DFT results

* GaN, substitutional Al impurity at the Ga site adjacent to a substitutional Fe impurity at the Ga site, charge 0, spin 5/2, about C1 symmetry, nucleus: Ga with 4 N at 1.94 to 1.95 Å, 3.18 Å from the atom with the most spin, the higher in isotropic coupling's size of 2 such: DD-PBE0 on HSE06 geometries ⁶⁹Ga quadrupole coupling constant -2.31 MHz, net spin within the atom's Voronoi cell 0.010 electrons